Computed values

Hg2CoSe3 (P-4m2) was studied in r2SCAN, where its volume equals 26.5 Å^3/atom. Cs2Ta3I6Cl3 (C2/m) was studied in rev-vdW-DF2, where its volume equals 33.5 Å^3/atom. Within HSE06, K4BeAs2 (R-3m) is found to have an enthalpy of formation of -0.47 eV per atom. Within r2SCAN, of the electrons alone, at long wavelengths, RuSi4P4 (P1) is found to have a refractive index of 3.670 and a birefringence Δn of 0.101. VWC2 (P-6m2) was studied in r2SCAN, where its enthalpy of formation equals -0.36 eV per atom. Within r2SCAN+rVV10, Na3Fe2S4 (Cm) is found to have a largest local moment of 3.32 μB and a Js of 0.00 T. Within r2SCAN, Ru4Pt4Sb (Cmmm) is found to have a direction-averaged CLTE at 300 K (full QHA with r2SCAN) of 8.8 ppm/K and a r²SCAN fraction of the positive part of CTE(300 K) compensated by modes with γi < 0 of 0.0 %. Ba4Fe3HfO12 (Im-3) (element: Fe) was studied in PBEsol+U+V (U and V by linear response), where its maximum local magnetic moment (PBEsol+U+V) equals 3.18 μB.